At the LAK on r2SCAN geometries level, an O atom (neighbours Ga at 1.82 Å (which has 4 O), Ga at 1.83 Å (3 O), In at 2.22 Å (6 O); 4.03 Å from the defect) at an O vacancy holding one H (charge 0; as H on metal; the missing O was bonded to 3 In; nearest metals In at 2.0 Å, In at 2.1 Å, Ga at 2.4 Å, In at 2.6 Å and Ga at 3.1 Å) in amorphous oxide with a metal composition of In:Ga:Zn = 2:3:1 (remark: a learned potential made the glass; it may ionize in a larger cell; this form is never the stable one in HSE06) shows a net s spin on the atom (in its PAW sphere) of 0.005 electrons and a net p spin on the atom (in its PAW sphere) of 0.065 electrons. At the HSE06 on r2SCAN geometries level, an H atom (neighbours Ga at 1.57 Å (which has 4 O); nearest O at 2.29 and 2.64 Å) at an O vacancy with one H 3.7 Å away (charge 0; as H on metal; the missing O was bonded to 1 In and 2 Ga; the metals nearest to the vacant site are In at 1.7 Å, Ga at 1.8 Å, In at 2.7 Å, Ga at 2.8 Å and Ga at 3.2 Å) in amorphous oxide with a metal composition of In:Ga:Zn = 1:2:1 (remark: a learned potential made the glass; it may ionize in a larger cell; this form is never the stable one in HSE06) shows a net s spin on the atom (in its PAW sphere) of 0.004 electrons.